With ωB97M-V//ωB97X-D3(BJ), we obtain for the gas-phase dissociative electron attachment e⁻ + OSiMe3 → Si(O)Me2⁻ + CH3 (parent molecule: trimethylsiloxyl radical) (remark: not checked against measurements) a thermochemical threshold energy at 0 K of 0.87 eV.

Calculations on the reaction dmpd* + O* → CH3C(CH2)CC(CH2)CH3* + OH* on Ru(10-11) (dmpd: 2,4-dimethylpentadienyl) with r2SCAN+rVV10//rev-vdW-DF2 (remark: not checked against measurements) yield a reaction energy (each species adsorbed separately) of 0.16 eV.

Calculations on the Langmuir–Hinshelwood reaction between H₂O* and Cl* giving HCl* and OH* on Mo/N-terminated beta-Mo₂N(001) with optB88-vdW//rev-vdW-DF2 (remark: not checked against measurements) yield a reaction energy (each species adsorbed separately) of 1.31 eV.

With binary-encounter-Bethe (BEB) theory on Hartree-Fock orbitals with an ωB97M-V threshold, we obtain for gaseous TaH2Cl3 (name: trichlorodihydridotantalum) (remark: not checked against measurements; Hartree-Fock's electronic state may differ from DFT's) a total electron-impact ionization cross section at 12 eV of 0.163 Å², a total electron-impact ionization cross section at 15 eV of 1.21 Å², a total electron-impact ionization cross section at 20 eV of 4.79 Å², a total electron-impact ionization cross section at 30 eV of 9.39 Å², a total electron-impact ionization cross section at 50 eV of 12.9 Å² and a total electron-impact ionization cross section at 70 eV of 13.6 Å².

Calculations on C₂H₆ adsorbed on the clean GaN(10-10) surface (molecular adsorption, coverage 1.01 nm⁻²) with RPBE-D3//r2SCAN+rVV10 (remark: not checked against measurements) yield an adsorption energy (negative if bound) of -0.33 eV.

With transition-state theory on optB88-vdW//r2SCAN+rVV10, we obtain for MoOF4 adsorbed on a full inhibitor layer of (dimethylamino)trimethylsilane (bound by SiMe3(NMe2) → SiC5H14N* + ½ H2; 2.0 per nm²), less one molecule per cell, on W(110) (clean surface) (in-plane cell area 1.48 nm²) (remark: not checked against measurements; with estimated vibrations) a Arrhenius activation energy of molecular desorption (400 °C) of 4.16 eV, a log10 of the rate constant of molecular desorption in s⁻¹ (250 °C) of -21.6, a log10 of the rate constant of molecular desorption in s⁻¹ (400 °C) of -12.6 and a log10 of the rate constant of molecular desorption in s⁻¹ (550 °C) of -7.0.

With r²SCAN, we obtain for an O atom (neighbours Ga at 1.84 Å (which has 3 O), In at 2.05 Å (6 O), In at 2.28 Å (6 O); 3.01 Å from the defect) at an O vacancy (charge +1; the missing O was bonded to 2 In, 1 Ga and 1 Zn; nearest metals Ga at 2.0 Å, Zn at 2.5 Å, In at 2.7 Å, In at 3.1 Å and In at 3.6 Å) in amorphous In-Ga-Zn-O (In:Ga:Zn = 3:2:1) (remark: not checked against measurements; a learned potential made the glass; it may ionize in a larger cell; this form is never the stable one in HSE06) an isotropic ¹⁷O hyperfine coupling of -59.9 MHz, a principal ¹⁷O hyperfine value (smallest in size) of -52.0 MHz, a principal ¹⁷O hyperfine value (middle in size) of -52.5 MHz and a principal ¹⁷O hyperfine value (largest in size) of -75.2 MHz.

With ωB97M-V//ωB97X-D3(BJ), we obtain for gaseous MoO2(OMe)2 (name: dimethoxodioxomolybdenum) (remark: not checked against measurements) a vertical ionization energy of 10.91 eV, an adiabatic ionization energy of 10.18 eV, a vertical electron affinity of 0.15 eV, an adiabatic electron affinity of 1.47 eV and an anion vertical detachment energy of 2.43 eV.

With transition-state theory on PBEsol with r2SCAN+rVV10's prefactor, we obtain for Cu/Cu(111), single adatom at an A-type step with alternating Cu and Si edge atoms (remark: the same calculation in r2SCAN+rVV10 missed its lab check on barriers; the added element's arrangement is assumed) a rate per path of hopping on the terrace (25 °C) of 5.7e+10 s⁻¹.

With scalar-relativistic r2SCAN, we obtain for the indium–bismuth neutral-atom pair in isolation (lowest-energy state found, μ > 0 for Bi(δ+) polarity) a dipole moment (0.9 Å apart) of -1.86 D, a dipole moment (1 Å apart) of -0.95 D, a dipole moment (1.1 Å apart) of 0.07 D, a dipole moment (1.2 Å apart) of 0.17 D, a dipole moment (1.3 Å apart) of -0.01 D and a dipole moment (1.4 Å apart) of -0.27 D.

Calculations on a t-ZrO₂ (112) slab in vacuum (P42/nmc, 5 cation layers) (indices defined for lattice constants 3.6, 3.6, 5.2 Å, nothing adsorbed, not allowed to lower its symmetry) with r2SCAN+rVV10 (remark: this method missed its lab check; keeps its phase only while its symmetry is held) yield a change from the bulk in the spacing between cation layers 1 and 2 (counted from the surface, mean of both faces) of -18.9 % and a change from the bulk in the spacing between cation layers 2 and 3 (counted from the surface, mean of both faces) of 6.8 %.

With r2SCAN+rVV10//rev-vdW-DF2, we obtain for the dissociation of adsorbed CH₃C(C)CH₂ into adsorbed CH₃C(C)CH and H on the Al/Co-terminated CoAl(110) surface (remark: not checked against measurements; the slab's lower magnetic state isn't used) a reaction energy (each species adsorbed separately) of -0.06 eV.

With r2SCAN+rVV10, we obtain for the band of the O-H stretch of hydrogen-bonded OH bonded to two Al (one mode per cell) at the reacting site before the step O-MoF5* + H2O → O-MoF4(OH)* + HF (earlier: MoF6 binds at O-H and loses F as HF) on hydroxylated α-Al2O3(0001), with 15.3 bridging OH per nm² (1.4 nm² cell) (remark: such values missed their lab check in r2SCAN+rVV10; rough for a hydrogen-bonded group) an anharmonic wavenumber (Morse estimate) of 3627 cm-1.

With ωB97X-D3(BJ), we obtain for gaseous CoOF2⁺ (triplet, cation of: difluorooxocobalt) (remark: lacks the spin-orbit correction) a Hirshfeld charge on the Co atom of 0.95 e, a Hirshfeld charge on the O atom of 0.28 e, a Hirshfeld charge on each F atom of -0.12 e, a Hirshfeld spin population on the Co atom of 3.13, a Hirshfeld spin population on the O atom of -1.88 and a Hirshfeld spin population on each F atom of 0.38.

With r2SCAN+rVV10, we obtain for the reaction O-Mo(NtBu)2(NMe2)* + H2O + H2O → O-Mo(NtBu)2(OH)* + HNMe2 + H2O (co-reactant's ligand exchange; following O-H* + Mo(NtBu)2(NMe2)2 → O-Mo(NtBu)2(NMe2)* + HNMe2; the grafted Mo is bonded to one O of the surface) on SiO₂(101) surface (α-cristobalite) bearing 4.9 OH/nm² as single silanols (in-plane supercell area 1.63 nm²) a length of the new Mo-O bond in the product of 1.91 Å.

With harmonic transition-state theory on optB88-vdW//rev-vdW-DF2, we obtain for the reaction Ti(C2H5)CpCl2* → TiCpCl2* + C2H5* on Al-terminated Al3Ti(110) (remark: the same calculation in rev-vdW-DF2 missed its lab check on barriers; the barrier may be far too high, as the path may not begin at the reactant's lowest pose) a log10 of the backward rate constant in s⁻¹ (300 °C, per site at unit coverages) of -1.1.